Relaxed structures from a DFT study of S on P's site at the In core of the 30° Shockley partial in InP (F-43m)

They can include metastable forms and reference structures, such as a clean host or a free molecule. Learned potentials proposed many of the starting structures, and made any amorphous part.

The defect in the dipole's cell (In288P287S, charge -1), relaxed in r2SCAN:
576
Lattice="22.3452 -20.4671 0.9988 21.172 20.4671 -0.9253 0 0 16.707" pbc="T T T"
P 13.005 9.794 -0.407
In 27.547 7.221 -0.252
P 27.515 9.776 -0.255
In 15.431 10.636 -0.28
In 29.909 10.644 -0.338
P 15.463 13.206 -0.257
P 17.896 6.389 -0.227
P 25.143 6.374 -0.194
In 20.314 7.226 -0.191
P 20.286 9.782 -0.207
In 22.699 10.627 -0.202
P 22.701 13.184 -0.162
In 17.892 14.042 -0.175
In 25.107 14.035 -0.197
In 25.216 3.82 -0.133
P 17.965 16.603 -0.08
P 25.133 16.59 -0.112
In 20.392 17.469 -0.057
In 15.858 0.442 0.036
In 22.939 0.415 0.025
P 13.521 -0.48 0.142
In 27.992 -2.978 0.237
In 13.549 -3.033 0.295
P 30.525 -7.227 0.391
P 32.968 -3.744 0.373
In 11.178 -6.565 0.487
In 32.943 -6.328 0.488
P 11.227 -4.05 0.497
P 8.74 -7.284 0.623
In 6.35 -3.005 0.742
In 35.399 -2.932 0.853
P 6.393 -0.443 0.876
In 4.061 0.471 0.996
P 42.952 -0.437 1.095
In 40.563 0.431 1.166
P 4.405 3.005 1.246
P 35.595 -0.392 1.262
In 6.861 3.834 1.308
P 6.921 6.392 1.42
In 35.917 3.906 1.536
P 9.975 -0.637 1.642
P 35.969 6.45 1.562
In 9.361 7.207 1.617
P 11.892 2.923 1.719
P 33.517 3.136 1.699
In 31.144 7.289 1.707
P 31.132 9.833 1.733
In 11.793 10.671 1.665
In 14.302 3.825 1.846
P 14.244 6.384 1.763
P 28.763 6.388 1.83
In 16.667 7.23 1.849
P 16.652 9.792 1.818
In 26.313 10.627 1.841
In 28.822 3.83 1.895
P 21.526 6.377 1.904
In 23.936 7.223 1.895
P 23.906 9.779 1.884
In 19.073 10.632 1.879
P 19.092 13.193 1.916
P 26.307 13.182 1.877
In 21.508 14.044 1.935
P 31.259 -0.451 1.985
P 19.186 2.977 1.955
P 26.427 2.971 1.959
In 21.597 3.822 1.97
P 21.567 16.603 2.027
In 23.98 17.469 2.002
P 24.176 -0.44 2.11
In 12.246 0.413 2.146
In 19.348 0.428 2.135
In 26.574 0.417 2.073
P 16.949 -0.427 2.186
P 19.528 -17.479 2.299
In 21.939 -16.615 2.251
P 22.005 -14.058 2.336
In 24.424 -13.208 2.341
In 21.995 -6.39 2.339
P 21.928 -3.835 2.263
In 17.102 -2.979 2.3
In 24.34 -2.991 2.27
In 33.492 0.675 2.342
In 17.203 -13.183 2.402
P 17.203 -10.633 2.427
P 24.444 -10.649 2.371
In 19.612 -9.788 2.376
In 26.866 -9.806 2.416
P 19.584 -7.234 2.358
P 26.854 -7.246 2.384
In 14.754 -6.403 2.449
P 14.71 -3.848 2.409
P 29.227 -3.837 2.356
In 31.644 -2.951 2.399
In 29.275 -6.396 2.461
In 9.965 -3.101 2.483
P 31.726 -10.683 2.56
In 12.375 -9.815 2.569
P 12.358 -7.268 2.611
P 34.161 -7.218 2.6
In 7.535 -6.436 2.719
In 36.593 -6.399 2.824
P 7.562 -3.886 2.78
In 7.826 0.43 2.808
P 36.656 -3.835 2.912
In 39.104 -3.007 3.014
P 2.97 -0.438 3.101
P 39.36 -0.456 3.232
In 0.583 0.438 3.159
In 36.972 0.384 3.343
P 8.133 2.93 3.379
P 37.096 2.964 3.573
In 10.593 3.724 3.749
P 10.584 6.311 3.727
In 34.772 7.277 3.67
In 32.372 3.994 3.817
P 32.345 6.519 3.801
In 13 7.212 3.834
P 13.006 9.788 3.771
In 29.927 10.657 3.835
P 17.888 6.377 3.95
In 27.556 7.239 3.92
P 27.526 9.793 3.921
In 15.43 10.636 3.899
P 15.456 13.202 3.922
P 15.528 2.972 3.972
P 30.034 2.97 3.968
In 17.953 3.819 4.028
In 25.217 3.824 4.041
P 25.153 6.38 3.98
In 20.307 7.222 3.987
P 20.287 9.781 3.968
In 22.701 10.632 3.975
P 22.716 13.193 4.012
In 17.881 14.04 4.006
In 25.126 14.051 3.979
In 30.115 0.391 4.113
P 22.817 2.971 4.066
P 17.945 16.6 4.106
P 25.192 16.613 4.061
In 20.367 17.464 4.124
P 27.729 -0.451 4.2
P 20.585 -0.436 4.21
In 15.659 0.426 4.237
In 22.977 0.42 4.191
P 23.128 -17.472 4.336
In 25.551 -16.61 4.341
In 20.719 -2.987 4.347
In 18.317 -16.621 4.396
P 25.628 -14.053 4.434
In 20.799 -13.204 4.43
P 23.206 -7.241 4.435
In 18.379 -6.391 4.45
P 18.318 -3.839 4.381
P 25.561 -3.845 4.377
In 27.978 -2.994 4.419
P 13.222 -0.436 4.37
P 18.389 -14.061 4.474
In 28.055 -13.208 4.5
P 20.812 -10.646 4.462
P 28.089 -10.645 4.516
In 16.003 -9.794 4.528
In 23.228 -9.798 4.456
P 15.977 -7.245 4.52
In 25.625 -6.401 4.462
P 32.986 -3.729 4.54
In 13.478 -2.984 4.476
P 13.603 -10.651 4.625
In 30.518 -9.796 4.628
P 30.53 -7.221 4.567
In 11.115 -6.357 4.673
In 32.948 -6.316 4.658
P 11.061 -3.768 4.692
P 8.734 -7.258 4.799
In 6.436 -2.998 4.91
In 35.449 -2.975 5.013
P 6.735 -0.44 5.001
In 4.292 0.429 5.137
In 33.588 0.657 5.139
P 42.878 -0.442 5.289
In 40.493 0.432 5.365
P 4.441 2.984 5.412
P 35.834 -0.472 5.473
In 6.883 3.817 5.463
P 6.932 6.381 5.583
In 35.95 3.902 5.68
P 35.979 6.447 5.743
In 9.365 7.206 5.785
In 11.793 10.672 5.838
P 11.842 2.886 5.926
P 33.565 3.106 5.869
P 14.23 6.361 5.945
In 31.139 7.299 5.908
P 31.129 9.84 5.917
In 14.272 3.794 6.036
In 28.811 3.836 6.034
P 28.757 6.393 6.004
In 16.656 7.216 6.026
P 16.65 9.78 5.994
In 26.311 10.621 6.018
P 19.192 2.977 6.129
P 26.419 2.971 6.134
In 21.603 3.821 6.146
P 21.528 6.376 6.079
In 23.938 7.221 6.068
P 23.904 9.776 6.059
In 19.072 10.625 6.053
P 19.097 13.185 6.087
P 26.3 13.175 6.059
In 21.512 14.043 6.105
P 31.468 -0.379 6.186
P 21.577 16.602 6.19
In 23.987 17.479 6.158
P 16.969 -0.435 6.283
P 24.151 -0.444 6.305
In 19.363 0.427 6.271
In 26.54 0.418 6.276
In 21.922 -16.612 6.429
P 21.924 -3.838 6.449
P 19.51 -17.478 6.474
P 21.999 -14.055 6.512
In 24.416 -13.197 6.519
P 24.445 -10.64 6.547
P 19.582 -7.235 6.543
In 21.993 -6.392 6.521
P 14.71 -3.856 6.536
P 29.256 -3.814 6.528
In 17.101 -2.986 6.456
In 24.335 -2.994 6.451
In 17.209 -13.184 6.575
P 17.204 -10.633 6.612
In 19.613 -9.789 6.557
In 26.869 -9.796 6.596
P 26.864 -7.235 6.56
In 14.759 -6.409 6.606
In 29.287 -6.378 6.634
In 31.675 -2.906 6.562
In 12.098 0.4 6.565
P 31.726 -10.683 6.734
In 12.375 -9.821 6.706
P 12.36 -7.275 6.701
P 34.158 -7.217 6.774
In 7.529 -6.451 6.908
In 9.928 -3.097 6.919
In 36.593 -6.41 7.01
P 7.529 -3.906 7
P 36.651 -3.848 7.113
In 39.09 -2.998 7.201
P 3.001 -0.426 7.191
In 7.681 0.449 7.232
In 0.607 0.438 7.277
P 39.314 -0.444 7.459
In 36.931 0.459 7.579
P 8.088 2.968 7.579
P 9.93 -0.628 7.748
P 37.1 3.01 7.762
In 34.762 7.283 7.843
In 10.562 3.745 7.942
P 10.574 6.326 7.906
P 13.005 9.793 7.947
In 32.361 3.903 7.959
P 32.356 6.454 7.968
In 12.995 7.217 8.01
In 29.909 10.642 8.017
P 15.557 2.975 8.145
P 29.998 3.005 8.134
P 17.895 6.389 8.126
In 27.548 7.22 8.102
P 20.286 9.782 8.145
P 27.515 9.775 8.1
In 15.434 10.628 8.076
P 15.468 13.194 8.098
In 30.177 0.46 8.215
P 22.814 2.968 8.246
In 17.968 3.836 8.2
In 25.218 3.82 8.222
P 25.144 6.374 8.16
In 20.313 7.226 8.162
In 22.699 10.627 8.151
P 22.701 13.184 8.19
In 17.895 14.036 8.178
In 25.107 14.035 8.156
P 25.132 16.59 8.241
P 27.79 -0.433 8.349
P 17.973 16.597 8.268
In 20.397 17.468 8.296
P 20.537 -0.431 8.395
In 15.858 0.442 8.39
In 22.941 0.415 8.38
P 23.133 -17.473 8.501
In 25.559 -16.613 8.499
In 20.701 -2.983 8.524
P 13.521 -0.48 8.496
In 18.332 -16.613 8.58
P 25.63 -14.056 8.599
In 20.803 -13.201 8.609
P 20.819 -10.644 8.64
In 23.233 -9.796 8.635
P 23.215 -7.239 8.612
In 18.363 -6.387 8.628
In 25.633 -6.394 8.637
P 18.295 -3.832 8.56
P 25.574 -3.837 8.552
In 13.549 -3.033 8.649
In 27.991 -2.98 8.585
P 18.394 -14.056 8.653
In 28.061 -13.221 8.667
P 28.09 -10.654 8.69
In 15.986 -9.792 8.705
P 15.956 -7.238 8.701
P 30.526 -7.226 8.743
P 32.969 -3.741 8.716
P 13.576 -10.629 8.803
In 30.516 -9.802 8.803
In 11.178 -6.565 8.841
In 32.944 -6.326 8.833
P 11.226 -4.05 8.851
P 8.739 -7.285 8.977
In 6.349 -3.005 9.094
In 35.409 -2.953 9.179
P 6.393 -0.443 9.229
In 4.061 0.471 9.348
P 42.961 -0.44 9.457
In 40.572 0.426 9.516
P 35.629 -0.412 9.618
P 4.405 3.005 9.598
In 6.861 3.834 9.66
P 6.921 6.392 9.773
In 35.926 3.89 9.869
P 35.972 6.437 9.915
P 9.974 -0.637 9.995
In 9.361 7.208 9.971
In 11.794 10.672 10.017
P 11.891 2.923 10.073
P 33.524 3.125 10.055
P 14.244 6.384 10.117
In 31.146 7.283 10.063
P 31.133 9.828 10.089
In 14.302 3.825 10.2
In 28.825 3.828 10.248
P 28.763 6.386 10.185
In 16.668 7.228 10.205
In 23.935 7.224 10.248
P 16.654 9.788 10.176
P 23.905 9.78 10.237
In 19.075 10.629 10.233
In 26.312 10.627 10.194
P 26.307 13.183 10.23
P 31.272 -0.44 10.344
P 19.185 2.977 10.309
P 26.43 2.971 10.315
In 21.596 3.822 10.323
P 21.526 6.377 10.257
P 19.095 13.19 10.27
In 21.51 14.042 10.289
In 26.578 0.418 10.429
P 21.571 16.601 10.382
In 23.983 17.469 10.356
P 16.948 -0.427 10.539
P 24.179 -0.44 10.466
In 12.245 0.413 10.5
In 19.347 0.427 10.488
In 21.938 -16.616 10.603
P 21.928 -3.836 10.617
In 24.34 -2.991 10.624
In 33.528 0.651 10.635
P 19.527 -17.483 10.651
P 22.005 -14.059 10.689
In 17.203 -13.188 10.749
In 24.423 -13.208 10.694
P 24.444 -10.649 10.725
In 19.611 -9.791 10.729
P 19.583 -7.236 10.711
P 26.855 -7.244 10.737
In 21.995 -6.39 10.693
P 29.228 -3.834 10.708
In 17.102 -2.979 10.653
In 31.642 -2.945 10.733
P 17.202 -10.637 10.78
In 26.866 -9.805 10.769
In 14.753 -6.403 10.802
In 29.277 -6.394 10.81
P 14.709 -3.849 10.762
In 9.964 -3.1 10.836
P 31.726 -10.681 10.913
In 12.375 -9.816 10.921
P 12.358 -7.269 10.964
P 34.162 -7.213 10.951
In 7.534 -6.435 11.072
P 7.561 -3.885 11.133
In 36.599 -6.412 11.175
P 36.673 -3.835 11.249
In 7.826 0.43 11.161
In 39.127 -3.024 11.365
P 2.975 -0.438 11.457
In 0.59 0.439 11.515
P 39.38 -0.471 11.604
In 37.024 0.408 11.614
P 8.133 2.931 11.732
P 37.093 2.96 11.935
In 34.773 7.274 12.017
In 10.593 3.725 12.103
P 10.584 6.312 12.081
P 13.006 9.79 12.125
In 32.379 3.983 12.175
P 32.348 6.508 12.157
In 13 7.213 12.187
In 29.925 10.659 12.187
P 15.527 2.972 12.325
P 30.038 2.968 12.326
P 17.888 6.376 12.305
P 25.152 6.38 12.333
In 20.307 7.221 12.34
In 27.553 7.239 12.273
P 20.288 9.78 12.323
P 27.525 9.793 12.274
In 15.43 10.635 12.255
In 22.701 10.632 12.329
P 15.457 13.205 12.28
In 25.127 14.051 12.333
P 22.816 2.971 12.419
In 17.952 3.818 12.382
In 25.215 3.825 12.393
P 22.717 13.192 12.367
In 17.887 14.033 12.362
P 25.193 16.612 12.416
In 22.976 0.42 12.544
In 30.121 0.39 12.477
P 17.953 16.595 12.465
In 20.375 17.462 12.479
P 27.737 -0.45 12.557
P 20.583 -0.436 12.562
In 15.658 0.426 12.59
P 23.13 -17.471 12.689
In 18.325 -16.624 12.748
In 25.554 -16.609 12.694
P 18.318 -3.84 12.734
P 25.563 -3.845 12.731
In 20.719 -2.988 12.7
P 13.221 -0.436 12.723
P 18.386 -14.065 12.826
P 25.628 -14.052 12.787
In 20.798 -13.207 12.782
P 20.811 -10.648 12.815
In 23.227 -9.799 12.81
P 23.207 -7.242 12.789
In 18.378 -6.392 12.803
In 25.626 -6.401 12.815
In 13.478 -2.984 12.829
In 27.981 -2.994 12.774
In 28.056 -13.207 12.853
P 28.09 -10.643 12.869
In 16.002 -9.796 12.88
P 15.976 -7.247 12.873
P 30.53 -7.216 12.92
P 32.972 -3.717 12.895
P 13.602 -10.654 12.977
In 30.519 -9.794 12.982
In 11.114 -6.356 13.026
In 32.949 -6.32 13.012
P 11.06 -3.767 13.045
P 8.734 -7.257 13.151
In 6.437 -2.998 13.264
In 35.444 -3.073 13.351
P 6.738 -0.439 13.355
In 33.568 0.665 13.435
In 4.296 0.43 13.492
P 42.884 -0.443 13.646
In 40.508 0.448 13.725
S 35.896 -0.479 13.825
P 4.443 2.985 13.765
In 6.885 3.818 13.816
P 6.933 6.382 13.936
In 35.944 3.914 14.034
P 35.979 6.453 14.095
In 9.366 7.208 14.138
P 33.574 3.09 14.238
In 11.794 10.673 14.192
P 11.842 2.886 14.279
P 14.23 6.361 14.298
In 31.136 7.301 14.258
P 16.65 9.781 14.349
P 31.129 9.841 14.268
In 14.272 3.794 14.389
In 28.809 3.837 14.389
P 21.528 6.376 14.433
P 28.756 6.394 14.356
In 16.656 7.217 14.38
In 23.937 7.221 14.422
P 23.904 9.776 14.413
In 19.073 10.623 14.409
In 26.311 10.621 14.371
P 19.098 13.184 14.445
P 26.301 13.175 14.413
P 19.192 2.976 14.482
P 26.417 2.972 14.486
In 21.601 3.821 14.499
In 21.513 14.042 14.46
P 21.578 16.602 14.547
In 23.989 17.478 14.513
P 16.968 -0.436 14.636
P 31.491 -0.384 14.553
In 19.362 0.426 14.623
In 26.537 0.419 14.63
P 24.15 -0.444 14.656
P 19.515 -17.468 14.83
In 21.932 -16.607 14.783
P 21.924 -3.838 14.802
In 17.101 -2.986 14.809
In 24.336 -2.994 14.805
P 22 -14.052 14.866
In 17.212 -13.182 14.928
In 24.418 -13.195 14.872
P 24.446 -10.638 14.901
In 19.613 -9.789 14.91
In 26.87 -9.795 14.949
P 19.582 -7.235 14.896
P 26.865 -7.233 14.914
In 21.993 -6.392 14.874
P 14.71 -3.857 14.889
P 29.256 -3.813 14.885
In 31.673 -2.913 14.939
In 12.099 0.4 14.919
P 17.204 -10.632 14.965
In 14.759 -6.409 14.959
In 29.288 -6.378 14.991
P 31.727 -10.681 15.087
In 12.375 -9.821 15.057
P 12.36 -7.275 15.053
P 34.157 -7.212 15.13
In 7.529 -6.45 15.261
In 9.928 -3.097 15.273
In 36.589 -6.399 15.362
P 7.53 -3.905 15.354
P 36.643 -3.819 15.476
P 3.004 -0.426 15.545
In 39.096 -2.999 15.553
In 0.613 0.44 15.632
In 7.682 0.45 15.587
P 39.299 -0.44 15.796
P 8.089 2.968 15.933
In 36.958 0.508 16.033
P 9.931 -0.628 16.102
P 37.1 3.045 16.119
In 34.758 7.289 16.198
In 10.562 3.745 16.296
In 32.355 3.908 16.321
P 10.574 6.327 16.259
P 32.353 6.458 16.317
In 12.996 7.218 16.363
P 15.558 2.976 16.499
P 29.994 3.004 16.486
In 30.176 0.46 16.575
P 22.813 2.968 16.599
In 17.969 3.836 16.553
P 20.536 -0.432 16.747
P 27.787 -0.433 16.698
P 23.137 -17.472 16.855
In 18.344 -16.6 16.938
In 25.562 -16.612 16.853
P 18.295 -3.832 16.913
P 25.574 -3.836 16.906
In 20.701 -2.983 16.877
P 25.631 -14.055 16.952
P 18.395 -14.046 17.009
In 20.806 -13.197 16.964
In 28.062 -13.221 17.02
P 28.09 -10.654 17.043
P 20.819 -10.641 16.994
In 23.234 -9.794 16.989
P 23.215 -7.237 16.966
In 18.363 -6.387 16.981
In 25.633 -6.393 16.991
In 15.986 -9.791 17.058
P 15.956 -7.237 17.053
P 13.575 -10.625 17.154
In 30.516 -9.803 17.158
